Simulation summary

When a neutral Ag vacancy in Ag2GeS3 [Cmc21] is calculated with r²SCAN with the RPA's correction, the RPA-corrected silver vacancy formation energy is 1.22 eV.